DFT results

Crystal & Case & Theory & Remark & Result \\
\hline
Cu$_2$O(100) with 5.6 bridging OH/nm² standing in for copper's native oxide, carrying the product of the reaction O-H* + MoO$_2$Br$_2$ → O-MoO$_2$Br* + HBr & reaction MoO2Br* + H2 → MoHO2* + HBr, 1.43 nm² periodic slab model & r²SCAN+rVV10 & - & H–Br separation at the saddle point for the bond that forms 1.73 angstrom; Mo–H separation at the saddle point for the bond that forms 1.84 angstrom; H-H distance at the transition state, for a bond that the reaction breaks 1.00 angstrom; Mo–Br separation at the saddle point for the bond that breaks 3.08 angstrom; lower bound on the saddle-point imaginary frequency 263 cm^-1; ZPE contribution to the energy of the transition state measured from the separated reactants 0.06 eV \\
amorphous WO3 with 4.1 OH per nm² (a model of tungsten's native oxide), carrying the product of MoF6 → MoF5* + F* & reaction MoF5* + H2 → MoHF4* + HF, 1.46 nm² periodic slab model & r²SCAN+rVV10 & an unconfirmed saddle; one patch of a glass that a learned potential made; the precursor's own reaction is doubtful & Bader charge of the reacting Mo atom at the transition state 2.93 e; Bader charge of the reacting F atom at the transition state -0.62 e \\
H-terminated 4H-SiC(0001) (one H per surface Si atom) & reaction Ru(dmbd)(CO)3 → Ru(dmbd)(CO)2* + CO (Ru(dmbd)(CO)3 = tricarbonyl(2,3-dimethylbutadiene)ruthenium), 0.98 nm² periodic slab model & r²SCAN+rVV10 & on the hexagonally stacked one of this polytype's two terraces & Bader charge of the reacting Si atom at the transition state 2.86 e; Bader charge of the reacting H atom at the transition state -0.69 e; Bader charge of the reacting Ru atom at the transition state 0.77 e; Bader charge of the reacting C atom at the transition state 1.15 e \\
clean (110) facet of W & reaction Hf(NMe2)4 → C8H23HfN4* + H* (by C-H scission; Hf(NMe2)4 = tetrakis(dimethylamido)hafnium) at a full inhibitor layer of tris(dimethylamino)(methyl)silane (bound by SiMe(NMe2)3 → SiC5H15N2* + C2H6N*; 1.3 per nm²), surface cell area 1.48 nm², p = 10 Pa & transition-state theory on rev-vdW-DF2//r²SCAN+rVV10 & not checked against measurements; a product has no bond to the surface, and might desorb; an unconfirmed saddle; assumes that the H is carried off; the inhibitors move aside, over an unknown barrier; with estimated vibrations & log10 of the net turnover frequency in s⁻¹ at 150 °C, neglecting competing reactions -18.1; log10 of the net turnover frequency in s⁻¹ at 250 °C, neglecting competing reactions -16.0; log10 of the net turnover frequency in s⁻¹ at 350 °C, neglecting competing reactions -14.5 \\
amorphous Al2O3 with 7.2 OH per nm² & reaction O-H* + MoF6 → O-MoF5* + HF at a full inhibitor layer of acetic acid (bound by AcOH + OH* → C2H3O2* + H2O; 5.4 per nm²), 1.11 nm² cell, gas at 10 Pa & transition-state theory on rev-vdW-DF2//r²SCAN+rVV10 & not checked against measurements; from a constrained structure, not a true saddle; its electronic state is in doubt; one patch of a glass that a learned potential made; the constraint may raise the top; the inhibitors move aside, over an unknown barrier; the reference layer relaxed to a lower form; the slab has a lower form; the true top may be higher; with estimated vibrations & log10 of the reaction probability at 400 °C -24.8 \\
amorphous SiO$_2$ with 4.1 OH/nm² & reaction O-H* + MoO2Cl2 → O-MoO2Cl* + HCl at a full inhibitor layer of (dimethylamino)dimethyl(octyl)silane (bound by SiMe2(nOct)(NMe2) + H* → SiC10H23* + C2H7N; 2.8 per nm²), 1.45 nm² periodic slab model & HSE06-D3(BJ)//r²SCAN+rVV10 & not checked against measurements; one patch of a glass that a learned potential made; the slab has a lower form & adsorbed-product state energy with respect to the isolated reactants 0.96 eV \\
hydroxylated hexagonal La2O3(0001), with 10.0 OH per nm² & reaction O-H* + Hf(NMe2)4 → O-Hf(NMe2)3* + HNMe2 (Hf(NMe2)4 = tetrakis(dimethylamido)hafnium) at a full inhibitor layer of butanethiol (bound by BuSH + OH* → C4H9S* + H2O; 5.8 per nm²), 1.20 nm² cell, gas at 10 Pa & transition-state theory on rev-vdW-DF2//r²SCAN+rVV10 & not checked against measurements; from a constrained structure, not a true saddle; the slab has a lower form; the surface has many forms, and lower ones may exist; with estimated vibrations & lg(k/s⁻¹) for the reaction starting from the adsorbed state, 250 °C -102.5 \\
bare Ru(10-10) & reaction Ru(EtCp)2 → C14H17Ru* + H* (by C-H scission; Ru(EtCp)2 = bis(ethylcyclopentadienyl)ruthenium) at a full inhibitor layer of (dimethylamino)trimethylsilane (bound by SiMe3(NMe2) → SiC5H14N* + ½ H2; 2.2 per nm²), less one molecule per cell,, 0.92 nm² cell, gas at 10 Pa & transition-state theory on optB88-vdW//r²SCAN+rVV10 & not checked against measurements; assumes that the H is carried off; crowded by its periodic images; its electronic state is in doubt; r2SCAN+rVV10's magnetism here may be an artefact; with estimated vibrations & log10 of the net turnover frequency in s⁻¹ at 150 °C, neglecting competing reactions 4.2; log10 of the net turnover frequency in s⁻¹ at 250 °C, neglecting competing reactions 4.1; log10 of the net turnover frequency in s⁻¹ at 350 °C, neglecting competing reactions 4.1 \\
clean (111) facet of Cu & reaction Ru(chd)(CO)3 → Ru(CO)3* + chd* (Ru(chd)(CO)3 = tricarbonyl(1,3-cyclohexadiene)ruthenium) at a full inhibitor layer of butanethiol (bound by BuSH → C4H9S* + ½ H2; 6.1 per nm²), 1.48 nm² periodic slab model & r²SCAN+rVV10 & not checked against measurements; a surface atom is drawn up, over an unknown barrier; its electronic state is in doubt; the top may be a constrained point on the way into the layer & transition-state energy relative to the separated reactants 3.54 eV; E$_{TS}$(inhibited) − E$_{TS}$(uninhibited), each at its best site 4.62 eV \\
hydroxylated monoclinic HfO$_2$($\bar{1}$11) slab with a terminal OH density of 2.3 nm⁻² and a bridging OH density of 2.3 nm⁻² & reaction [C4H9S]* + HfCl4 → Cl* + [C4H9S]HfCl3 at a full inhibitor layer of butanethiol (bound by BuSH + OH* → C4H9S* + H2O; 3.8 per nm²), less one molecule per cell,, surface cell area 1.31 nm², p = 10 Pa & transition-state theory on HSE06-D3(BJ)//r²SCAN+rVV10 & not checked against measurements; no saddle was found; the adsorbed product is only the whole precursor, with a bridging ligand; the products lie above the transition state; with estimated vibrations & log10 of the net turnover frequency in s⁻¹ at 150 °C, neglecting competing reactions -14.3; log10 of the net turnover frequency in s⁻¹ at 250 °C, neglecting competing reactions -7.6; log10 of the net turnover frequency in s⁻¹ at 350 °C, neglecting competing reactions -3.0 \\
H-capped germanium (100)-(2×1) surface, one H on each atom of the dimers & reaction HfCl4 → HfCl3* + Cl*, 1.28 nm² periodic slab model & HSE06-D3(BJ)//r²SCAN+rVV10 & not checked against measurements & adsorbed-product state energy with respect to the isolated reactants 0.41 eV \\
a-Si$_3$N$_4$ with 4.3 NH$_2$/nm² and 4.3 NH/nm² & tris(acetylacetonato)rhodium adsorbed, surface cell area 2.33 nm², p = 10 Pa & transition-state theory on HSE06-D3(BJ)//r²SCAN+rVV10 & not checked against measurements; one patch of a glass that a learned potential made; the slab has a lower form & log10 of the equilibrium fractional coverage by the intact molecule at 250 °C, ignoring reactions -4.5 \\